First-principles data

Crystal, System, Method, Minimum C-Ru distance [Å], net atomic charge of the C solute from Bader analysis [e], Voronoi polyhedron volume of the C impurity [Å³]
C interstitial at the asymmetric 22° (10 -9 -1 7)/(5 -11 6 7) grain boundary in hcp Ru, "site ranked 20 of 101 by stability with a machine-learned interatomic potential (1 = most stable), 0.84 solute atoms/nm²", DFT (r2SCAN), 1.96, -0.81, 9.8